{"formula": "Mg/Si co-substituted wurtzite AlN with cation-site fractions of 8.33% Mg and 8.33% Si", "case": "(0001) film at +2% biaxial strain, one quasi-random Al40Mg4Si4N48 cell", "xc": "r²SCAN+rVV10", "ECN(N)": 3.8, "average bond length of N [Å]": 1.898}
{"formula": "Ca/Zr co-substituted wurtzite GaN with cation-site fractions of 12.5% Ca and 12.5% Zr", "case": "stress-free, one quasi-random Ga36Ca6Zr6N48 cell", "xc": "r²SCAN+rVV10", "ECN(N)": 3.7, "average bond length of N [Å]": 1.983}
{"formula": "wz-Al0.75Sc0.25N with a cation-site Ga concentration of 8.33%", "case": "(0001) film at +3% biaxial strain, one quasi-random Al32Sc12Ga4N48 cell", "xc": "r²SCAN+rVV10", "ECN(N)": 3.8, "average bond length of N [Å]": 1.959}
{"formula": "layered hexagonal (held flat) AlN with Mg on 16.7% of the cation sites and Zr on 16.7% of the cation sites", "case": "stress-free, one quasi-random Al32Mg8Zr8N48 cell", "xc": "r²SCAN+rVV10", "ECN(N)": 4.5, "average bond length of N [Å]": 2.004}
{"formula": "zb-AlN:Ca,Hf with Ca on 4.17% and Hf on 4.17% of cation sites", "case": "stress-free, one quasi-random Al44Ca2Hf2N48 cell", "xc": "r²SCAN+rVV10", "ECN(N)": 3.9, "average bond length of N [Å]": 1.904}
{"formula": "Zn/Zr co-substituted wurtzite AlN with cation-site fractions of 8.33% Zn and 8.33% Zr", "case": "(0001) film at +1% biaxial strain, one quasi-random Al40Zn4Zr4N48 cell", "xc": "r²SCAN+rVV10", "ECN(N)": 3.9, "average bond length of N [Å]": 1.922}
{"formula": "rock-salt GaN co-doped with 4.17 at.% Ca and 4.17 at.% Hf (cation basis)", "case": "stress-free, one quasi-random Ga44Ca2Hf2N48 cell", "xc": "r²SCAN+rVV10", "ECN(N)": 5.8, "average bond length of N [Å]": 2.120}
{"formula": "zb-GaN:Ca,Si with Ca on 8.33% and Si on 8.33% of cation sites", "case": "stress-free, one quasi-random Ga40Ca4Si4N48 cell", "xc": "r²SCAN+rVV10", "ECN(N)": 3.7, "average bond length of N [Å]": 1.929}
{"formula": "B1-phase Ga0.75Sc0.25N with Gd occupying 8.33% of cation sites", "case": "stress-free, one quasi-random Ga32Sc12Gd4N48 cell", "xc": "r²SCAN+rVV10", "ECN(N)": 5.4, "average bond length of N [Å]": 2.150}
{"formula": "Gd-doped layered hexagonal Al0.83Sc0.17N (2.08% of cation sites, layers held flat)", "case": "stress-free, one quasi-random Al39Sc8GdN48 cell", "xc": "r²SCAN+rVV10", "ECN(N)": 4.6, "average bond length of N [Å]": 1.985}
{"formula": "rock-salt GaN co-doped with 16.7 at.% Zn and 16.7 at.% Ti (cation basis)", "case": "stress-free, one quasi-random Ga32Zn8Ti8N48 cell", "xc": "r²SCAN+rVV10", "ECN(N)": 5.8, "average bond length of N [Å]": 2.110}
{"formula": "layered hexagonal (held flat) AlN with Ca on 33.3% of the cation sites and Ta on 16.7% of the cation sites", "case": "stress-free, one quasi-random Al24Ca16Ta8N48 cell", "xc": "r²SCAN+rVV10", "ECN(N)": 3.7, "average bond length of N [Å]": 2.030}
{"formula": "Zn-Nb co-doped h-BN-like GaN (25% Zn, 12.5% Nb of cation sites), constrained to be planar", "case": "stress-free, one quasi-random Ga30Zn12Nb6N48 cell", "xc": "r²SCAN+rVV10", "ECN(N)": 3.7, "average bond length of N [Å]": 1.975}
{"formula": "Hf-doped wurtzite Al0.75Sc0.25N with Hf on 6.25% of cation sites and charge-compensating vacancies on 2.08% of cation sites", "case": "(0001) film at -3% biaxial strain, one quasi-random Al32Sc12Hf3N48 cell", "xc": "r²SCAN+rVV10", "ECN(N)": 3.7, "average bond length of N [Å]": 1.918}
{"formula": "B1-phase Al0.83Sc0.17N with Y occupying 8.33% of cation sites", "case": "stress-free, one quasi-random Al36Sc8Y4N48 cell", "xc": "r²SCAN+rVV10", "ECN(N)": 5.7, "average bond length of N [Å]": 2.088}
{"formula": "wurtzite GaN with Be on 16.7% of the cation sites and Ti on 16.7% of the cation sites", "case": "stress-free, one quasi-random Ga32Be8Ti8N48 cell", "xc": "r²SCAN+rVV10", "ECN(N)": 3.9, "average bond length of N [Å]": 1.911}